DFT results

crystal  system  theory  remark  result
InSb (F-43m) with O on 1.56% of the Sb sites (2.3×10²⁰ cm⁻³)  periodic array of neutral dopants, at the undoped r2SCAN+rVV10 lattice, no spin-orbit coupling  LAK on r²SCAN geometries  not checked against measurements; one dopant per cell can't show mixed charge states  number of free carriers per dopant in the host's bands 0.00
SiGe:Mn (F-43m, N_Mn = 7.3×10²⁰ cm⁻³, 3.12% of Si sites)  chemically ordered alloy, periodic neutral impurities, r2SCAN lattice of the undoped host, spin-orbit coupling neglected  HSE06 on r²SCAN geometries  not checked against measurements; one dopant per cell can't show mixed charge states  number of free carriers per dopant in the host's bands 0.00
InGaZnO4 (R3m) with B on 6.25% of the In sites (7.7×10²⁰ cm⁻³)  crystal with Ga and Zn in separate layers, periodic array of neutral dopants, at the undoped r2SCAN lattice, site symmetry 3m, no spin-orbit coupling  LAK on r²SCAN geometries  not checked against measurements; another form is close in energy, and other methods may prefer it  number of free carriers per dopant in the host's bands 0.00
Fd-3m diamond containing 2.8×10²¹ cm⁻³ of substitutional Tl (1.56% of all C sites)  neutral dopants on a regular lattice, r2SCAN cell of the dopant-free crystal, SOC off  LAK on r²SCAN geometries  not checked against measurements; one dopant per cell can't show mixed charge states  number of free carriers per dopant in the host's bands 0.00
anatase TiO2 (I41/amd) with Sn at 3.12% of the Ti positions and a dopant density of 9.1 × 10²⁰ /cm³  neutral dopants on a regular lattice, r2SCAN cell of the dopant-free crystal, SOC off  LAK on r²SCAN geometries  not checked against measurements  number of free carriers per dopant in the host's bands 0.00
SiGe:Mn (F-43m, N_Mn = 3.7×10²⁰ cm⁻³, 1.56% of Si sites)  chemically ordered alloy, periodic neutral impurities, r2SCAN lattice of the undoped host, spin-orbit coupling neglected  LAK on r²SCAN geometries  not checked against measurements; one dopant per cell can't show mixed charge states  number of free carriers per dopant in the host's bands 0.00
4H-SiC (space group P6₃mc) in which Zn replaces 2.78% of the C atoms (1.3×10²¹ cm⁻³)  uncharged dopants in a regular array, each on a hexagonal site next to 4 silicon atoms, r2SCAN lattice as before doping, 3m symmetry at the dopant, SOC ignored  TASK on r²SCAN geometries  not checked against measurements; another form is close in energy, and other methods may prefer it; one dopant per cell can't show mixed charge states  number of free carriers per dopant in the host's bands 0.00
In-site-doped In2O3 (Ia-3) with [Mn]/([Mn] + [In]) = 3.12% (9.5×10²⁰ cm⁻³)  neutral dopants periodically arranged on sites of symmetry 2 with 6-fold oxygen coordination, undoped lattice constants from r2SCAN, SOC omitted  DFT (r2SCAN)  not checked against measurements; another form is close in energy, and other methods may prefer it; one dopant per cell can't show mixed charge states  number of free carriers per dopant in the host's bands 0.00
B-doped InGaZnO4 (R3m, 11.1% of In sites substituted, 1.4×10²¹ cm⁻³)  Ga and Zn on separate crystal planes, periodically arranged neutral dopants, cell fixed to the undoped r2SCAN one, site point group m, spin-orbit interaction omitted  HSE06 on r²SCAN geometries  not checked against measurements; another form is close in energy, and other methods may prefer it  number of free carriers per dopant in the host's bands 0.00; calculated gap between the doped cell's filled and empty bands (at the sampled k-points) 2.942 eV
tin-doped γ-InSe, R3m, with Sn substituting for 3.12% of the In atoms (5.3×10²⁰ /cm³)  bulk layered crystal, periodic array of neutral dopants, site beside 3 Se and 1 In (in its layer's upper half, along z), at the undoped r2SCAN+rVV10 lattice, site symmetry m, no spin-orbit coupling  TASK on r²SCAN+rVV10 geometries  not checked against measurements; another form is close in energy, and other methods may prefer it; one dopant per cell can't show mixed charge states  number of free carriers per dopant in the host's bands 0.00
InAs (F-43m) with P on 3.12% of the As sites (5.6×10²⁰ cm⁻³)  periodic array of neutral dopants, at the undoped r2SCAN+rVV10 lattice, no spin-orbit coupling  HSE06 on r²SCAN geometries  not checked against measurements  number of free carriers per dopant in the host's bands 0.00; calculated band gap of the undoped host 0.381 eV; calculated gap between the doped cell's filled and empty bands (at the sampled k-points) 0.390 eV
AlSb (F-43m) with O on 6.25% of the Sb sites (1.1×10²¹ cm⁻³)  periodic array of neutral dopants, at the undoped r2SCAN+rVV10 lattice, site symmetry 3m, no spin-orbit coupling  HSE06 on r²SCAN geometries  not checked against measurements; one dopant per cell can't show mixed charge states  number of free carriers per dopant in the host's bands 0.00